- β-gallium sesquioxide, Fe–Mg defect pair (FeGa–MgGa), charge +1, spin 3/2, on the Ga site with 6 O at a mean 2.00 Å and the Ga site with 6 O at a mean 2.00 Å, about C1 symmetry, nucleus: O with 1 Fe at 1.91 Å, 2 Ga at 1.91 to 2.07 Å and 1 Mg at 2.20 Å, 1.91 Å from the atom with the most spin: DD-PBE0 on HSE06 geometries (remark: the ground state is unsure) isotropic ¹⁷O hyperfine coupling a -3.49 MHz, axial ¹⁷O hyperfine coupling b (A∥ = a + 2b) 4.31 MHz, quadrupole coupling eQVzz/h of ¹⁷O -6.32 MHz, net spin on the atom (in its Voronoi cell) -0.023 electrons
- θ-aluminum(III) oxide, Hf–H defect pair (Hf_Al–Hᵢ), charge +1, spin 1/2, on the Al site with 6 O at a mean 1.93 Å, about Cs symmetry, nucleus: O with 1 H at 1.09 Å and 3 Al at 1.83 to 2.01 Å, 1.09 Å from the atom with the most spin: DD-PBE0 on HSE06 geometries (remark: this charge is never the stable one) isotropic ¹⁷O hyperfine coupling a -168 MHz, axial ¹⁷O hyperfine coupling b (A∥ = a + 2b) -21.3 MHz, quadrupole coupling eQVzz/h of ¹⁷O -3.71 MHz, net spin on the atom (in its Voronoi cell) 0.130 electrons